Simulation summary

1. CrOBr$_{2}$ + O⁺ + 2e⁻ channel in the electron ionization of gas-phase CrO$_{2}$Br$_{2}$: CCSD(T)//ωB97X-D3(BJ) (remark: not checked against measurements; some of this molecule's thresholds have a large triples correction; spin-contaminated) thermochemical threshold at 0 K 18.04 eV
2. dissociative electron attachment to gas-phase InHF yielding InF⁻ + H: B2GP-PLYP-D3(BJ)//ωB97X-D3(BJ) (remark: not checked against measurements) thermochemical threshold at 0 K 0.39 eV
3. GeCl$_{2}$⁻ formation from gaseous GeCl$_{2}$(NH$_{3}$) by electron-induced dipolar dissociation with loss of NH$_{3}$⁺: B2GP-PLYP-D3(BJ)//ωB97X-D3(BJ) (remark: not checked against measurements) thermochemical threshold at 0 K 9.48 eV
4. dissociative electron attachment to gas-phase SnCl$_{2}$(OH)$_{2}$ yielding SnCl(OH)$_{2}$⁻ + Cl: B2GP-PLYP-D3(BJ)//ωB97X-D3(BJ) (remark: not checked against measurements) thermochemical threshold at 0 K 0.13 eV
5. gas-phase dissociative ionization e⁻ + Sn(NEtMe)2 → Sn(NEtMe)⁺ + NEtMe + 2 e⁻: r²SCAN-D4//ωB97X-D3(BJ) (remark: not checked against measurements) thermochemical threshold at 0 K 8.51 eV
6. gas-phase EI fragmentation SnF$_{3}$Cl + e⁻ → [SnF$_{3}$]⁺ + Cl + 2e⁻: r²SCAN-D4//ωB97X-D3(BJ) (remark: not checked against measurements) thermochemical threshold at 0 K 13.69 eV
7. gas-phase DEA channel InF(NH$_{2}$) + e⁻ → InF⁻ + NH$_{2}$: r²SCAN-D4//ωB97X-D3(BJ) (remark: not checked against measurements) thermochemical threshold at 0 K 0.54 eV
8. the gas-phase ion-pair formation e⁻ + SnI4 → SnI3⁺ + I⁻ + e⁻: PBE0-D3(BJ)//ωB97X-D3(BJ) (remark: not checked against measurements) thermochemical threshold at 0 K 7.00 eV
9. gas-phase dissociative electron attachment e⁻ + Ir(allyl)2 → Ir(allyl) + allyl⁻: CCSD(T)//ωB97X-D3(BJ) (remark: not checked against measurements) thermochemical threshold at 0 K 3.07 eV
10. gas-phase EI fragmentation of (CuI)2 giving [CuI]⁺ + CuI + 2e⁻: r²SCAN-D4//ωB97X-D3(BJ) (remark: not checked against measurements; includes a large, rough spin-orbit shift) thermochemical threshold at 0 K 11.33 eV
11. gas-phase dissociative ionization e⁻ + Ta(O)Me → TaMe⁺ + O + 2 e⁻: B2GP-PLYP-D3(BJ)//ωB97X-D3(BJ) (remark: not checked against measurements) thermochemical threshold at 0 K 15.01 eV
12. gas-phase ion-pair formation e⁻ + AlBr3(thf) → AlBr3⁻ + THF⁺ + e⁻, thf: tetrahydrofuran: B2GP-PLYP-D3(BJ)//ωB97X-D3(BJ) (remark: not checked against measurements) thermochemical threshold at 0 K 9.43 eV
13. gas-phase dissociative ionization e⁻ + InMe2(NMe2) → InMe(NMe2)⁺ + CH3 + 2 e⁻: PBE0-D3(BJ)//ωB97X-D3(BJ) (remark: not checked against measurements) thermochemical threshold at 0 K 8.73 eV
14. the gas-phase dissociative ionization e⁻ + Si(O)HMe → Si(O)H + CH3⁺ + 2 e⁻: B2GP-PLYP-D3(BJ)//ωB97X-D3(BJ) (remark: not checked against measurements) thermochemical threshold at 0 K 13.29 eV
15. electron-impact fragmentation of SiHClBrI gas into the cation SiHBrI⁺ and the atomic anion Cl⁻: ωB97M-V//ωB97X-D3(BJ) (remark: not checked against measurements) thermochemical threshold at 0 K 8.45 eV
16. gas-phase ion-pair formation e⁻ + CuH(vtms) → CuH⁻ + SiMe3(vinyl)⁺ + e⁻, vtms: vinyltrimethylsilane: PBE0-D3(BJ)//ωB97X-D3(BJ) (remark: not checked against measurements) thermochemical threshold at 0 K 9.70 eV
17. gas-phase EI fragmentation TaCl$_{5}$ + e⁻ → [TaCl$_{4}$]⁺ + Cl + 2e⁻: PBE0-D3(BJ)//ωB97X-D3(BJ) (remark: not checked against measurements) thermochemical threshold at 0 K 10.77 eV
18. the gas-phase dissociative ionization e⁻ + SnH2(tBu) → SnH(tBu) + H⁺ + 2 e⁻: CCSD(T)//ωB97X-D3(BJ) (remark: not checked against measurements) thermochemical threshold at 0 K 15.63 eV
19. gas-phase dissociative electron attachment e⁻ + Ni(CO)3(SMe2) → Ni(CO)3⁻ + Me2S: B2GP-PLYP-D3(BJ)//ωB97X-D3(BJ) (remark: not checked against measurements; spin-contaminated) thermochemical threshold at 0 K 0.44 eV
20. gas-phase DEA channel VO(OH)$_{3}$ + e⁻ → VO(OH)$_{2}$ + OH⁻: B2GP-PLYP-D3(BJ)//ωB97X-D3(BJ) (remark: not checked against measurements) thermochemical threshold at 0 K 2.63 eV
21. the gas-phase ion-pair formation e⁻ + MoO2Cl → MoOCl⁺ + O⁻ + e⁻: B2GP-PLYP-D3(BJ)//ωB97X-D3(BJ) (remark: not checked against measurements) thermochemical threshold at 0 K 13.32 eV
22. gas-phase EI fragmentation CdH$_{2}$ + e⁻ → [CdH]⁺ + H + 2e⁻: r²SCAN-D4//ωB97X-D3(BJ) (remark: not checked against measurements) thermochemical threshold at 0 K 10.69 eV
23. formation of the W(CO)$_{2}$⁺/NO⁻ ion pair in electron collisions with free W(CO)$_{2}$(NO) molecules: r²SCAN-D4//ωB97X-D3(BJ) (remark: not checked against measurements; a ground state's spin is unsure) thermochemical threshold at 0 K 10.87 eV
24. gas-phase ion-pair formation e⁻ + SbEt → Sb⁻ + C2H5⁺ + e⁻: CCSD(T)//ωB97X-D3(BJ) (remark: not checked against measurements) thermochemical threshold at 0 K 8.94 eV
25. gas-phase dissociative electron attachment e⁻ + AlH2(OSiMe3) → AlH2 + OSiMe3⁻: CCSD(T)//ωB97X-D3(BJ) (remark: not checked against measurements) thermochemical threshold at 0 K 2.85 eV
26. the gas-phase dissociative ionization e⁻ + Ta(NEt)Cl3 → Ta(NEt)Cl2 + Cl⁺ + 2 e⁻: r²SCAN-D4//ωB97X-D3(BJ) (remark: not checked against measurements) thermochemical threshold at 0 K 17.98 eV
27. gas-phase dissociative ionization e⁻ + MoMeF4 → MoF4 + CH3⁺ + 2 e⁻: PBE0-D3(BJ)//ωB97X-D3(BJ) (remark: not checked against measurements) thermochemical threshold at 0 K 11.81 eV
28. gas-phase negative ion formation via e⁻ + TeF$_{5}$ → TeF$_{4}$ + F⁻: B2GP-PLYP-D3(BJ)//ωB97X-D3(BJ) (remark: not checked against measurements) thermochemical threshold at 0 K -1.73 eV
29. gas-phase ion-pair formation e⁻ + GaMe(NHMe) → GaMe⁺ + NHMe⁻ + e⁻: PBE0-D3(BJ)//ωB97X-D3(BJ) (remark: not checked against measurements) thermochemical threshold at 0 K 9.25 eV
30. gas-phase dissociative electron attachment e⁻ + Ti(MeCp)Br3 → Ti(MeCp)Br2 + Br⁻: B2GP-PLYP-D3(BJ)//ωB97X-D3(BJ) (remark: not checked against measurements) thermochemical threshold at 0 K 0.13 eV
31. gas-phase ion-pair formation e⁻ + BMeCl2 → BCl2⁺ + CH3⁻ + e⁻: B2GP-PLYP-D3(BJ)//ωB97X-D3(BJ) (remark: not checked against measurements) thermochemical threshold at 0 K 11.79 eV
32. gas-phase negative ion formation via e⁻ + CF$_{3}$CH$_{2}$CHF$_{2}$ → CHF$_{2}$CHCF$_{3}$ + H⁻, parent molecule: 1,1,1,3,3-pentafluoropropane: ωB97M-V//ωB97X-D3(BJ) (remark: not checked against measurements) thermochemical threshold at 0 K 3.68 eV